Simulation summary

We ran DFT (r2SCAN) on LaAgAsO (No. 129) and found that its volume is 19.8 Å^3/atom.